Calculated properties

Task: estimate the PBEsol result for Si: the Si(001) surface with 1 B and 3 Ge added, and 1 Si removed, structure 8031fc.
Answer: energy relative to the initial configuration -1.54 eV